Simulation summary

| formula | case | theory | calculated min. direct gap [eV] |
|---|---|---|---|
| Cs2WCl6 | (110) film, about 7 Å thick, with F for the outermost Cl | DFT-HSE06 | 0.834 |